Calculated properties

Within PET-MAD-S 1.6 (machine-learned potential), AgAu5Zn4 [P4/mmm] is found to have a lowest optical phonon frequency at Γ (imaginary shown as negative) of 30.94 1/cm.
Co2MoSi3 [R3m] was studied in MACE-MPA-0 (machine-learned potential), where its lowest optical phonon frequency at Γ (imaginary shown as negative) equals 108.3 1/cm.
Cd2MgSTe2 [P3m1] was studied in PBEsol, where its lowest optical phonon frequency at Γ (imaginary shown as negative) equals 27.40 1/cm.
BaO6RuV [P312] was studied in CHGNet 0.3.0 (machine-learned potential) (remark: not the ground state), where its lowest optical phonon frequency at Γ (imaginary shown as negative) equals 70.36 1/cm.
Within PBEsol, Si6TaV2 [C222] is found to have a lowest optical phonon frequency at Γ (imaginary shown as negative) of 134.9 1/cm.
Within PBEsol, AlBaPdZn [R3m] is found to have a lowest optical phonon frequency at Γ (imaginary shown as negative) of 59.18 1/cm.
ScIrGa2 [P21/m] was studied in PBEsol, where its lowest optical phonon frequency at Γ (imaginary shown as negative) equals 65.17 1/cm.
AuBa2Cu [Amm2] was studied in PBEsol, where its lowest optical phonon frequency at Γ (imaginary shown as negative) equals 62.20 1/cm.